First-principles data

formula  symmetry  system  functional  remark  result
Heusler ScPd2Al  Fm-3m  (111) facet, Sc termination above Pd  DFT-r2SCAN  -  work function 2.7 eV
Rb4Mg3H10  Cmce  interstitial Li, in equilibrium with the phases into which the crystal would decompose  r²SCAN with HSE06 band edges  further charges may be stable  formation energy with Fermi level at valence band top (charge +1) -1.73 eV; formation energy with Fermi level at valence band top (charge -1) 6.40 eV
SrC4O4·3H2O  P-1  -  r²SCAN+rVV10  -  exfoliation energy without relaxing the layer 59.7 meV/Å²; layer spacing in the crystal 6.14 Å; shortest contact between layers 1.75 Å
MgAl2SiN4  I-42m  neutral Si vacancy, Si-rich  DFT-r2SCAN  -  unrelaxed formation energy 12.52 eV; change of net moment 0.0 μB
Ti6Mn5Pt  Immm  (100) facet, Ti6Mn5Pt termination above Ti6Mn5Pt  DFT-r2SCAN  -  surface energy 2.0 J/m²
Sr2PtIrO6  C2/m  (110) facet, half a plane of Pt termination above O, from the bulk band edges  DFT-HSE06  -  electron affinity 3.2 eV
BaBi2O6  P-31m  Co on the Bi site  DFT-HSE06  -  transition level above valence band (0/-1) 1.63 eV; transition level below conduction band (0/-1) 1.19 eV
GaAs0.509P0.491  F-43m  statistically disordered mixed crystal  DFT-HSE06  -  gaps to the conduction edge at other points (L) 2.07 eV; gaps to the conduction edge at other points (near k = (0.85, 0, 0)) 2.09 eV; gaps to the conduction edge at other points (near k = (0.35, 0.35, 0.35)) 2.27 eV